formula  symmetry  case  method  third- to second-order force ratio F3/F2 in percent at classical thermal displacements  percentage contribution of four-phonon processes to the scattering of heat-carrying phonons  coherence contribution to lattice thermal conductivity in percent
Sr4Mn3O8Cl2  I4/mmm  at T = 300 K  r2SCAN+U+rVV10  16  9  9
CrTi2S6  C2/m  at T = 600 K  r2SCAN+rVV10  25  9  6
SrO  P63/mmc  at 600 K  DFT-r2SCAN  22  15  17
titanite-type CaAlSiO4F  -  at T = 600 K  DFT-r2SCAN  18  16  26
Ge3AsP2  C2/m  at T = 600 K  r2SCAN+rVV10  21  12  1
SrNiC2  Amm2  at T = 300 K  DFT-r2SCAN  17  5  0.00
CrVMo2O6  R3  at T = 300 K  r2SCAN+U  15  2  1
Sr2ThH8  Immm  at T = 300 K  DFT-r2SCAN  17  6  4
MnPF  P-1  at 300 K  DFT-r2SCAN  24  7  5
8H-carborundum  -  at T = 600 K  DFT-r2SCAN  14  3  1
RbY2CuS4  Cmcm  at T = 600 K  DFT-r2SCAN  29  18  14
Ba2MnZrO6  Fm-3m  at T = 300 K  r2SCAN+U  13  4  3
cubic yttrium(III) oxide  -  at T = 300 K  DFT-r2SCAN  14  2  7
Ag2P2O7  C2/c  at T = 600 K  DFT-r2SCAN  20  42  38
La4VOSe6  P6_3mc  at T = 600 K  DFT-r2SCAN  24  28  50
zinc selenate  Cmcm  at T = 600 K  DFT-r2SCAN  21  19  24